Calculated properties

YSc$_{2}$AlN$_{4}$ [Cmmm, #65], +3.6% (010) biaxial strain, out-of-plane dimension fixed
functional: r2SCAN
strain energy per atom: 38.47 meV/atom
average in-plane stress (tensile positive): 13.71 GPa

Fr2RbH3 [I4/mmm], -3% biaxial strain in the (100) plane, other dimensions held
functional: PET-MAD-S 1.6 (machine-learned potential)
strain energy per atom: 6.494 meV/atom
average in-plane stress (tensile positive): -1.214 GPa

10H-silicon carbide [P3m1, #156], +1% [0001] uniaxial strain
functional: r2SCAN
strain energy per atom: 1.803 meV/atom
uniaxial stress (+ tensile, − compressive): 5.561 GPa

CaMgO2 [Pmmn], +1.6% biaxial strain in the (001) plane
functional: r2SCAN+D3(BJ)-ATM
strain energy per atom: 5.318 meV/atom
average in-plane stress (tensile positive): 4.541 GPa

aluminum diboride (AlB$_{2}$) [P6/mmm, #191], +2.4% [11-20] uniaxial strain
functional: MACE-MPA-0 (machine-learned potential)
strain energy per atom: 4.493 meV/atom
uniaxial stress (+ tensile, − compressive): 6.998 GPa

LiIn$_{2}$SbTe$_{2}$ [I-4m2, #119], biaxially strained by +0.75% in the (110) plane
functional: TM
strain energy per atom: 0.140 meV/atom
average in-plane stress (tensile positive): 0.250 GPa

dinickel germanide (Ni$_{2}$Ge) [P6$_{3}$/mmc, #194], biaxially strained by -2% in the (0001) plane
functional: PET-OMat-S (machine-learned potential)
strain energy per atom: 12.12 meV/atom
average in-plane stress (tensile positive): -8.417 GPa

LuTaS4 [C2/c], +1% uniaxial strain along [001]
functional: optB88-vdW
strain energy per atom: 0.722 meV/atom
uniaxial stress (+ tensile, − compressive): 1.276 GPa

cubic diamond (carbon), +2.4% strain along the [111] axis, no transverse cell relaxation
functional: MACE-MPA-0 (machine-learned potential)
strain energy per atom: 10.14 meV/atom
uniaxial stress (+ tensile, − compressive): 23.29 GPa

Na$_{2}$GeMoN$_{4}$ [I-4, #82], +1.6% strain along the [001] axis, no transverse cell relaxation
functional: PET-OMat-S+D3(BJ) (machine-learned potential)
strain energy per atom: 1.245 meV/atom
uniaxial stress (+ tensile, − compressive): 1.764 GPa

Zr$_{3}$Sc$_{3}$Ru$_{2}$Pd$_{4}$ [I4/mmm, #139], biaxially strained by +1.6% in the (110) plane
functional: r2SCAN+SOC
remark: doubtful
strain energy per atom: 7.049 meV/atom

Na$_{2}$PdC$_{2}$ [P-3m1, #164], -2.4% [0001] uniaxial strain
functional: PBEsol
strain energy per atom: 13.07 meV/atom
uniaxial stress (+ tensile, − compressive): -10.05 GPa